Computed values

1. diamond-cubic Ge in Fd-3m: GFN1-xTB (tight binding) density of states within about 0.4 eV of the Fermi energy 0.060 states/eV per atom, polycrystalline shear modulus in the Voigt-Reuss-Hill approximation 33.71 GPa, Hill Young's modulus E_H 87.05 GPa, elastic tensor component C11 104.9 GPa, elastic tensor component C12 51.78 GPa, elastic tensor component C44 39.53 GPa [experiment: shear modulus 56.4 GPa (isotropic-solid value), Young's modulus 138 GPa, C11 131.5 GPa (298 K), C12 48.26 GPa (diamond, single crystal, 298 K, adiabatic), C44 67.1 GPa (diamond structure)]
2. HfNiSi4Ti2 in Pm, No. 6, titanium-site manganese (8-fold site), Mn doping level: 25%: r²SCAN density of states within about 0.4 eV of the Fermi energy 0.514 states/eV per atom, spin polarisation of the electronic states near the Fermi level 0.21 %, total spin moment per cell 2.45 Bohr magnetons, largest local magnetic moment (spin contribution) 3.044 Bohr magnetons
3. D022 Al3Zr, neutral aluminum-on-zirconium antisite defect, calculated in a cell of 36 atoms: GGA-PBE density of states within about 0.4 eV of the Fermi energy 0.346 states/eV per atom
4. Li2FeNiO4 in I-4m2, neutral Fe-on-Li antisite (site 1 of 2), 32-atom cell: GGA-PBE density of states within about 0.4 eV of the Fermi energy 0.618 states/eV per atom, spin polarisation of the electronic states near the Fermi level -48.18 %, total spin moment per cell 13.43 Bohr magnetons, largest local magnetic moment (spin contribution) 2.374 Bohr magnetons
5. MoNbSSe3 in P3m1, No. 156, neutral missing sulfur atom, calculated in a cell of 24 atoms: PBE+D3(BJ) (remark: doubtful: the average over energy may be far from the value at the Fermi level itself, and can even change the other way) density of states within about 0.4 eV of the Fermi energy 0.515 states/eV per atom
6. S2Se2SnTa in Pm, No. 6, sulfur-site phosphorus (next to 2 Sn and 1 Ta), site fraction 1/8: optB88-vdW density of states within about 0.4 eV of the Fermi energy 0.299 states/eV per atom
7. Al2Mo in P4/mmm, No. 123, neutral missing molybdenum atom, biaxially strained by +0.75% in the (001) plane, cell of 48 atoms: r²SCAN density of states within about 0.4 eV of the Fermi energy 0.462 states/eV per atom
8. GePt8Si7 in Pm, No. 6, silicon-site arsenic (site 2 of 7), As doping level: 7.14%: GGA-PBEsol density of states within about 0.4 eV of the Fermi energy 0.263 states/eV per atom
9. GeNiPt in Pmmn, No. 59, nickel-site copper, Cu doping level: 12.5%: LDA density of states within about 0.4 eV of the Fermi energy 0.455 states/eV per atom
10. As2Ga5Sb3 in R3m, No. 160: GGA-PBEsol density of states within about 0.4 eV of the Fermi energy 0.055 states/eV per atom
11. NbSe8W3 in Pmm2, No. 25: GFN1-xTB (tight binding) density of states within about 0.4 eV of the Fermi energy 0.363 states/eV per atom
12. AlN3Ti2 in P-1, No. 2, neutral missing aluminum atom, calculated in a cell of 36 atoms: GGA-PBE density of states within about 0.4 eV of the Fermi energy 0.247 states/eV per atom